## Cs2ZrF6 (P-3m1)
r2SCAN results
m_e*: 10.00 mₑ

## Na2DyHoS4 (P2/m)
r2SCAN results
m_e*: 0.55 mₑ

## Rb2VBr4Cl2 (I4/mmm, no. 139)
r2SCAN+U+rVV10 results
m_e*: 3.30 mₑ

## C13H19NO5 (P21)
r2SCAN+rVV10 results
m_e*: 5.60 mₑ

## KY3Ag2Se6 (C2/m)
r2SCAN+rVV10 results
m_e*: 0.70 mₑ

## CaGa2VO6 (C2/c, no. 15)
r2SCAN+U results
m_e*: 14.00 mₑ

## FrH2 (C2/m, no. 12)
r2SCAN+rVV10 results
m_e*: 0.82 mₑ

## Nb2MoO6 (C2/m, no. 12)
r2SCAN+U results
m_e*: 2.50 mₑ